Computed values

Mg₂Cd₃ZnTe₆ (space group P-4m2) | PET-MAD-S 1.6 (machine-learned potential) | bulk elastic modulus: 39 GPa
InGa₄P₂Bi₃ (space group I-4m2) | MACE-MPA-0 (machine-learned potential) | bulk elastic modulus: 51 GPa